Ti3SiC2 (titanium carbosilicide) in P63/mmc, hexagonal, H(i) migration, at the highest-energy saddle point for 3D diffusion, H coordinated by 1 C / r2SCAN meta-GGA / lower local-mode energy ħω_⊥ of hydrogen transverse to the path (frozen host) 255 meV / vibrational quantum of H for the higher of two modes orthogonal to the reaction coordinate (rigid host) 308 meV